Computed values

## molybdenum (Mo) (Im3̄m, #229), freestanding 1.1 nm (100) film, 7 atomic layers thick, top surface covered by an ordered hydrogen overlayer at 10.1 atoms nm⁻², T = 300 K, current ∥ [001], from atomic-sphere projections
DFT-r2SCAN results
share of the ballistic conductance (on the adsorbed H): 0.3 %
share of the ballistic conductance (layer 1 from the top): 24.3 %
share of the ballistic conductance (layer 2 from the top): 6.1 %
share of the ballistic conductance (layer 3 from the top): 10.5 %
share of the ballistic conductance (layer 4 from the top): 6.7 %
share of the ballistic conductance (layer 5 from the top): 13.1 %